First-principles data

Compound; Symmetry; Functional; Remark; ΔE relative to P21/c [meV/atom]
PtSe₂; Pa3̄; HSE06 hybrid DFT; doubtful: it includes the strain energy of another functional's geometry; 239.1